We ran r2SCAN+rVV10 on Ca3PuTe4 (P4/mmm, No. 123) and found that its abs(m_spin) on Pu (SOC) is 5.21 μ_B.
When CuCoIrO6 (P31c, No. 159) is calculated with r2SCAN+U, the abs(m_spin) on Cu (SOC) is 0.79 μ_B and the abs(m_spin) on Ir (SOC) is 0.63 μ_B.